Within PET-OMAD-S (machine-learned potential), 2H-SiC is found to have an E − E(R3m) of 4.96 meV per atom.